Simulation summary

acetylacetone (enol) adsorbed on Ir(111), with a quarter layer of O in fcc hollows (2×2) (coverage 0.98 per nm², intact) was studied in r²SCAN+rVV10 (remark: a bond of the surface opens), where its Bader charge on the adsorbate (net, positive for electron loss) equals 0.48 e and its adsorption-induced work function change equals -0.77 eV.

Within RPBE on rescaled rev-vdW-DF2 geometries, Al/Ir-terminated IrAl(110) with one Al atom 4.4 Å below the surface replaced by I (remark: the same calculation in rev-vdW-DF2 missed its lab check on pure metals) is found to have a ΔE for host + HI(g) → host with I replacing one Al + ½ H$_{2}$(g) + Al(s) of 7.68 eV.

A neutral P atom on Si's site in clean Si(001)-2×1, with its top two layers of Ge (2.36 nm² cell) was studied in r²SCAN+rVV10 (remark: this method missed its lab check; may include the trapping of the dopant's carrier), where its E$_{seg}$, 9th → 3rd layer, between dimer rows (negative if favorable) equals -0.09 eV, its third-layer segregation energy under a dimer row, referenced to the ninth layer, negative if favourable equals -0.56 eV, its E(layer 4, between dimer rows) − E(layer 9) equals -0.15 eV, its segregation energy to the 4th atomic layer from the 9th, under a dimer row (negative = energetically favored) equals -0.41 eV and its E$_{seg}$, 9th → 6th layer (negative if favorable) equals -0.15 eV.

A Zn atom (bonded to 4 O; 2.94 Å from the defect) at interstitial H (charge -1; as H on metal; nearest metals Ga at 1.6 Å, In at 2.7 Å, Ga at 2.7 Å, Ga at 2.9 Å and Zn at 2.9 Å) in amorphous InGaZnO4 of low density (5.24 g/cm³) was studied in HSE06 on r²SCAN geometries (remark: such values missed their lab check; a learned potential made the glass; usually not the lowest form at this charge), where its QCC C_Q for Zn-67 equals 32.9 MHz.

the reaction H$_{3}$PO$_{4}$ + Si(OH)$_{3}$(CH$_{2}$SiH$_{3}$) → SiH$_{3}$(CH$_{3}$) + Si(OH)$_{3}$(OP(O)(OH)$_{2}$) in water (undissociated molecules at 1 mol/L in pure water, no explicit solvent) was studied in ωB97M-V/C-PCM//B3LYP-D4 (remark: checked against only a few measurements), where its ΔG at 25 °C equals -96.1 kJ mol⁻¹.

The W_Cu–Cl_Cu defect pair in copper [Fm-3m] (108-site supercell, 3.96 Å apart, on lattice sites 3.57 Å apart, sharing no host neighbours) was studied in PBEsol on rescaled r²SCAN geometries (remark: the same calculation in r2SCAN missed its lab check on indium's pairs in Cu and Ag), where its binding energy (positive for attraction) equals -0.098 eV.

Within LAK on r²SCAN geometries, an O atom (neighbours Zn at 1.97 Å (which has 5 O), Zn at 1.97 Å (4 O), Zn at 2.00 Å (4 O); H at 2.26 Å; 2.26 Å from the defect) with the most spin in its sphere at interstitial H (charge 0; as H on metal; nearest metals Zn at 1.8 Å, Zn at 1.9 Å, Zn at 2.9 Å, Zn at 2.9 Å and Ga at 3.2 Å) in In-Ga-Zn oxide (amorphous, 1:1:4 metal atomic ratio) (remark: a learned potential made the glass; this form is never the stable one in HSE06) is found to have a s-orbital spin population in the atom's PAW sphere of 0.009 electrons and a p component of the local spin magnetization in the PAW sphere of 0.256 electrons.

Within HSE06 on r²SCAN geometries, bulk SnO$_{2}$ (P42/mnm) in which Hf substitutes for 4.17 mol% of the Sn (dopant density 1.1×10²¹ cm⁻³) (periodic array of neutral dopants, at the undoped r2SCAN lattice, no spin-orbit coupling) (remark: not checked against measurements) is found to have a ΔE$_{VBM}$ (doped minus undoped, host cores aligned) of 0.006 eV, a Bloch spectral weight of the VB edge of 100 %, a hafnium character of the valence band edge of 0.0 %, an energy shift of the bottom of the conduction band on doping, with the cores of the host atoms lined up of 0.162 eV, a CBM spectral weight of 96 % and a Hf contribution to the conduction band minimum of 0.8 %.